DFT results

| Formula | Space group | Case | Functional | Result | measured |
|---|---|---|---|---|---|
| CsAuMgTe₂ | Cmme | - | HSE06 | density 5.473 g/cm³; mean nearest-neighbour distance 2.921 Å; lattice parameter a 6.994 Å; lattice constant b 15.45 Å; lattice parameter c 6.843 Å; mean bond length between the Mg site and its 4 nearest neighbours 2.831 Å | - |
| BaCdSn | P6₃mc | - | PBEsol | density 6.578 g/cm³; mean nearest-neighbour distance 3.133 Å; lattice parameter a 5.065 Å; mean bond length between the Ba site and its 14 nearest neighbours 3.688 Å | - |
| vacancy-ordered double perovskite Rb₂SnBr₆ | - | +2.25% biaxial strain in the (001) plane | r²SCAN | density 4.027 g/cm³; mean nearest-neighbour distance 2.885 Å; shortest bond length from Br to its first coordination sphere 2.612 Å; longest center-to-vertex distance in the Br coordination polyhedron 2.632 Å; strain perpendicular to the (001) plane -2.398 % | - |
| IrGe | R3̄m | - | r²SCAN | density 13.12 g/cm³; mean nearest-neighbour distance 2.457 Å; lattice parameter a 4.045 Å; lattice parameter c 14.19 Å; mean bond length between the Ir site and its 7 nearest neighbours 2.592 Å | - |
| InCuS₂ | P3m1 | - | HSE06 | density 5.160 g/cm³; mean nearest-neighbour distance 2.368 Å; lattice parameter a 3.779 Å; lattice parameter c 6.310 Å; mean bond length between the In site and its 6 nearest neighbours 2.644 Å | InCuS2 (chalcopyrite, I-42d): density 4.75 g/cm³ |
| Ca2CdSe3 | Immm | - | r²SCAN | density 4.440 g/cm³; mean nearest-neighbour distance 2.707 Å; lattice parameter a 3.947 Å; lattice constant b 5.064 Å; lattice parameter c 16.07 Å; mean bond length between the Se site and its 2 nearest neighbours 2.707 Å | - |
| Al3BN2As2 | Cm | - | r²SCAN | density 4.009 g/cm³; mean nearest-neighbour distance 1.888 Å; lattice parameter a 12.47 Å; lattice constant b 3.412 Å; lattice parameter c 5.893 Å; β (conventional cell) 117.1 deg | - |
| Ca2MgTeO6 | C2/m | - | r²SCAN | density 4.653 g/cm³; mean nearest-neighbour distance 2.012 Å; lattice parameter a 9.478 Å; lattice constant b 5.489 Å; lattice parameter c 5.502 Å; β (conventional cell) 125.1 deg | - |
| Sr₃MgO | Pm3̄m | - | PBEsol | density 3.487 g/cm³; mean nearest-neighbour distance 2.840 Å; lattice parameter a 5.246 Å; mean bond length between the Sr site and its 2 nearest neighbours 2.623 Å | - |
| spinel CdIn₂O₄ | - | -1% biaxial strain in the (110) plane | r²SCAN | density 6.995 g/cm³; mean nearest-neighbour distance 2.178 Å; shortest bond length from O to its first coordination sphere 2.174 Å; longest center-to-vertex distance in the O coordination polyhedron 2.195 Å; strain perpendicular to the (110) plane 1.019 % | unstrained CdIn2O4 (spinel, Fd-3m): density 6.92 g/cm³ (powder) |
| Ba₄SbCl₅ | Immm | - | r²SCAN | density 3.678 g/cm³; mean nearest-neighbour distance 3.181 Å; lattice parameter a 4.929 Å; lattice constant b 8.791 Å; lattice parameter c 17.68 Å; mean bond length between the Sb site and its 6 nearest neighbours 3.393 Å | - |
| CsRbLi₂ZrSe₄ | P2 | - | HSE06 | density 3.713 g/cm³; mean nearest-neighbour distance 2.814 Å; lattice parameter a 6.366 Å; lattice constant b 6.337 Å; lattice parameter c 7.682 Å; β (conventional cell) 112.7 deg | - |
| CuNi₄Zn₅ | P4/mmm | - | r²SCAN | density 8.840 g/cm³; mean nearest-neighbour distance 2.491 Å; lattice parameter a 2.688 Å; lattice parameter c 16.26 Å; mean bond length between the Cu site and its 8 nearest neighbours 2.570 Å | - |
| NiSn₂ | I4/mcm | - | r²SCAN | density 8.731 g/cm³; mean nearest-neighbour distance 2.749 Å; lattice parameter a 6.375 Å; lattice parameter c 5.544 Å; mean bond length between the Ni site and its 10 nearest neighbours 2.753 Å | - |
| PdTl2Cl6 | Fm-3m | - | r²SCAN | density 5.111 g/cm³; mean nearest-neighbour distance 2.582 Å; lattice parameter a 9.817 Å; Cl-site bond distance averaged over the first neighbor shell 2.328 Å | - |
| Ag₂CdGeSe₄ | I4̄ | - | r²SCAN | density 5.617 g/cm³; mean nearest-neighbour distance 2.485 Å; lattice parameter a 6.061 Å; lattice parameter c 11.53 Å; mean nearest-neighbour (NN) distance of silver for a coordination number of 4 2.658 Å | - |